Computed values

Formula	Case	Method	Remark	Result
hydroxylated anatase-phase TiO2 (001), terminal OH site density 4.7 per nm²	reaction OH* + H2S → SH* + H2O (surface group's replacement), lateral cell area of 1.28 nm²	transition-state theory on HSE06-D3(BJ)//r²SCAN+rVV10	not checked against measurements; the products lie above the transition state	log10 r (r in s⁻¹ per free site), from the gas phase at 1 Torr and 100 °C -3.3; log10 r (r in s⁻¹ per free site), from the gas phase at 1 Torr and 200 °C -2.2; log10 r (r in s⁻¹ per free site), from the gas phase at 1 Torr and 300 °C -1.4; log10 r (r in s⁻¹ per free site), from the gas phase at 1 Torr and 400 °C -0.8; log10 k_ads→TS (k in s⁻¹) at 100 °C 0.8; log10 k_ads→TS (k in s⁻¹) at 200 °C 3.2
otherwise Cl-covered Ge(001) with a (2×1) reconstruction	reaction NH3(g) → NH2* + H* (dissociative adsorption) at the two atoms of one dimer (bare Ge and bare Ge), lateral cell area of 2.56 nm²	transition-state theory on rev-vdW-DF2//r²SCAN+rVV10	r2SCAN+rVV10 missed its lab check on barriers	log10 r (r in s⁻¹ per free site), from the gas phase at 1 Torr and 500 °C 1.6; log10 k_ads→TS (k in s⁻¹) at 300 °C -1.7; log10 k_ads→TS (k in s⁻¹) at 400 °C 0.4; log10 k_ads→TS (k in s⁻¹) at 500 °C 2.0
3C-SiC(001)-2×1, otherwise covered with H	reaction H2(g) + Cl* → H* + HCl(g) (exchange with a surface group; the two bonds swap partners) at a surface Si atom, neighbouring Si atom carrying H, lateral cell area 1.52 nm²	transition-state theory on ωB97M-V//r²SCAN+rVV10	not checked against measurements	log10 r (r in s⁻¹ per free site), from the gas phase at 1 Torr and 1100 °C -4.1; log10 r (r in s⁻¹ per free site), from the gas phase at 1 Torr and 1350 °C -2.8; log10 r (r in s⁻¹ per free site), from the gas phase at 1 Torr and 1600 °C -1.8
hydroxylated α-Al2O3(0001) with 15.3 bridging OH/nm²	reaction (O)2Al(OiPr)* + H2O → (O)2Al(OH)* + iPrOH (co-reactant's ligand exchange; following O-H* + AlMe2(OiPr) → O-AlMe(OiPr)* + CH4 and then O-H* + O-AlMe(OiPr)* → (O)2Al(OiPr)* + CH4; the grafted Al is bonded to two O and one OH of the surface), lateral cell area of 1.37 nm²	transition-state theory on r²SCAN+rVV10	this method missed its lab check on barriers; the products lie above the transition state	log10 r (r in s⁻¹ per free site), from the gas phase at 1 Torr and 100 °C 1.6; log10 r (r in s⁻¹ per free site), from the gas phase at 1 Torr and 200 °C 1.6; log10 r (r in s⁻¹ per free site), from the gas phase at 1 Torr and 300 °C 1.7; log10 r (r in s⁻¹ per free site), from the gas phase at 1 Torr and 400 °C 1.7; log10 k_ads→TS (k in s⁻¹) at 100 °C 2.9; log10 k_ads→TS (k in s⁻¹) at 200 °C 4.9
a-SiO2 (1.4 free OH nm⁻²)	etch step (*O)3Si(OH) + HCl(g) → (*O)2SiCl(OH) + *OH (HCl breaking the Si-O back bond), surface Si with pre-reaction bonds to O of 1.62, 1.63, 1.65 and 1.66 Å, of which the 1.66 Å one breaks, lateral cell area 1.45 nm²	transition-state theory on HSE06-D3(BJ)//r²SCAN+rVV10 with a ωB97M-V cluster correction	r2SCAN+rVV10 missed its lab check on barriers; one patch of a glass that a learned potential made; one site of one small amorphous model; the surface is metastable, as it has a lower form	log₁₀ of the barrier-crossing rate (s⁻¹ per free site) from the gas phase at 25 °C and 1 Torr -7.9; log₁₀ of the barrier-crossing rate (s⁻¹ per free site) from the gas phase at 250 °C and 1 Torr -3.5; log₁₀ of the barrier-crossing rate (s⁻¹ per free site) from the gas phase at 600 °C and 1 Torr -1.1; log10 of the elementary-step rate constant in s⁻¹ from the adsorbed state at T = 25 °C -3.4; log10 of the elementary-step rate constant in s⁻¹ from the adsorbed state at T = 250 °C 3.3; log10 of the elementary-step rate constant in s⁻¹ from the adsorbed state at T = 600 °C 6.9
(01-12) surface of InF3	ligand transfer F* + HI → I* + HF, which hands I to a top In atom (originally bonded to 6 F), A = 1.17 nm² per surface cell	transition-state theory on RPBE//r²SCAN+rVV10	r2SCAN+rVV10 missed its lab check on barriers	log10 r (r in s⁻¹ per free site) from the gas phase at 1 Torr, 150 °C -0.7; log10 r (r in s⁻¹ per free site) from the gas phase at 1 Torr, 250 °C 0.1; log10 r (r in s⁻¹ per free site) from the gas phase at 1 Torr, 350 °C 0.6
hydroxylated rutile SnO2(110) with 4.7 terminal and 4.7 bridging OH groups per nm²	reaction O-H* + InMe3 → O-InMe2* + CH4 (first ligand exchange), lateral cell area of 1.29 nm²	transition-state theory on RPBE//r²SCAN+rVV10	r2SCAN+rVV10 missed its lab check on barriers; other bonds change too; sensitive to the slab's thickness	log10 r (r in s⁻¹ per free site), from the gas phase at 1 Torr and 100 °C -9.8; log10 r (r in s⁻¹ per free site), from the gas phase at 1 Torr and 200 °C -8.0; log10 r (r in s⁻¹ per free site), from the gas phase at 1 Torr and 300 °C -6.8; log10 r (r in s⁻¹ per free site), from the gas phase at 1 Torr and 400 °C -5.9
2×2 In adatom structure of clean InN(0001)	reaction PH3(g) → PH2* + H* (dissociative adsorption; PH2 goes to the In rest atom and H to the In adatom) at an adatom and the nearest rest atom (bare In and bare In), lateral cell area of 1.30 nm²	transition-state theory on HSE06-D3(BJ)//r²SCAN+rVV10	r2SCAN+rVV10 missed its lab check on barriers; its electronic state is in doubt	log10 r (r in s⁻¹ per free site), from the gas phase at 1 Torr and 550 °C 4.7; log10 r (r in s⁻¹ per free site), from the gas phase at 1 Torr and 700 °C 4.4